With hybrid DFT (HSE06), we obtain for an O vacancy with 2 Y in place of 2 Hf beside it near the interface of monoclinic HfO2(001) on amorphous SiO2 (0.7 Å into the monoclinic HfO2 from interface 1) (remark: one site in one model; shallow levels aren't counted) a favoured charge state with the Fermi level at the valence band edge of monoclinic HfO₂ of 0.00 e and a most stable charge state with the Fermi level at the conduction-band minimum of monoclinic HfO₂ of -1 e.